{"compound": "HfTaCrN₃", "space_group": "Imm2", "method": "AM05", "total magnetic moment per atom [Bohr magnetons per atom]": 0.33}
{"compound": "VS₂ (vanadium(IV) sulfide)", "space_group": "P6₃/mmc", "system": "2D slab, 1 ML", "method": "LDA", "total magnetic moment per atom [Bohr magnetons per atom]": 0.00}
{"compound": "CdCoC₂O₆", "space_group": "R3̄", "method": "PBEsol+U", "total magnetic moment per atom [Bohr magnetons per atom]": 0.30}
{"compound": "CoPtNi", "space_group": "P3m1", "method": "r2SCAN", "total magnetic moment per atom [Bohr magnetons per atom]": 0.99}
{"compound": "Fe4Ni", "space_group": "C2/m", "system": "(100) surface, 11.5 Å film", "method": "PBEsol", "total magnetic moment per atom [Bohr magnetons per atom]": 2.19}
{"compound": "FePd (iron palladium)", "space_group": "R3̄m", "method": "revPBE", "total magnetic moment per atom [Bohr magnetons per atom]": 1.62, "experimental value": "FePd (disordered fcc, Fm-3m): saturation moment per atom = 1.5 μB (298 K, atomically disordered)"}
{"compound": "VSn₂S₃Se₃", "space_group": "Cm", "system": "2D slab, 1 ML", "method": "LDA", "total magnetic moment per atom [Bohr magnetons per atom]": 0.04}
{"compound": "CoC₂N₂S₂", "space_group": "C2/m", "method": "rev-vdW-DF2", "total magnetic moment per atom [Bohr magnetons per atom]": 0.14}
{"compound": "CrAsSe₄", "space_group": "P2/m", "method": "rev-vdW-DF2", "total magnetic moment per atom [Bohr magnetons per atom]": 0.30}
{"compound": "Ti₂CrN₃", "space_group": "P3̄m1", "system": "(101̄0)-oriented surface, slab thickness = 5.1 Å", "method": "LDA", "total magnetic moment per atom [Bohr magnetons per atom]": 0.12}
{"compound": "FeSb₂ (iron diantimonide)", "system": "(001) slab, ≈8 Å thick, Fe → Co substitution at the outermost Fe sites", "method": "AM05", "total magnetic moment per atom [Bohr magnetons per atom]": 0.34}
{"compound": "CoAl₂", "system": "(001) slab, ≈8 Å thick, Al → Ga substitution at the outermost Al sites", "method": "PBE", "total magnetic moment per atom [Bohr magnetons per atom]": 0.38}
{"compound": "KMnFeAs2", "space_group": "Cmme", "method": "LDA", "total magnetic moment per atom [Bohr magnetons per atom]": 0.52}
{"compound": "Bh-ordered CoPt", "system": "(112̄0)-oriented surface, slab thickness = 9.4 Å", "method": "PBEsol", "total magnetic moment per atom [Bohr magnetons per atom]": 1.13}
{"compound": "ZrTiCoSi2", "space_group": "I-4m2", "method": "r2SCAN", "total magnetic moment per atom [Bohr magnetons per atom]": 0.33}
{"compound": "Mn₂AlSb", "system": "(100) slab, about 10 Å thick, orientation given in the ordered crystal's axes, with arsenic in place of the outermost antimony", "method": "PBE", "total magnetic moment per atom [Bohr magnetons per atom]": 1.30}
{"compound": "MgCoF₄", "space_group": "Cmmm", "system": "(010)-oriented surface, slab thickness = 9.9 Å", "method": "PBEsol", "total magnetic moment per atom [Bohr magnetons per atom]": 0.50}
{"compound": "β-NiMn", "system": "(110)-oriented surface, slab thickness = 16.3 Å", "method": "PBEsol", "total magnetic moment per atom [Bohr magnetons per atom]": 2.16}
{"compound": "Co₃Cu", "space_group": "Pm3̄m", "system": "(111)-oriented surface, slab thickness = 6.1 Å", "method": "PW91", "total magnetic moment per atom [Bohr magnetons per atom]": 1.31}
{"compound": "VMoCo4", "space_group": "C2/m", "method": "PBE+D2", "total magnetic moment per atom [Bohr magnetons per atom]": 0.52}
{"compound": "Mn3Ga", "space_group": "P63/mmc", "method": "LDA", "total magnetic moment per atom [Bohr magnetons per atom]": 0.57, "experimental value": "Mn3Ga (tetragonal D0_22, I4/mmm): saturation moment per atom = 0.25 μB (approximate value)"}
{"compound": "L11 NiCu", "system": "(112̄0)-oriented surface, slab thickness = 7.4 Å", "method": "LDA (VWN)", "remark": "doubtful", "total magnetic moment per atom [Bohr magnetons per atom]": 0.18}
{"compound": "TiVMnCo", "space_group": "P4mm", "method": "PBE", "total magnetic moment per atom [Bohr magnetons per atom]": 0.20}
{"compound": "RbSmS₂", "space_group": "R3̄m", "method": "PBEsol", "total magnetic moment per atom [Bohr magnetons per atom]": 1.25}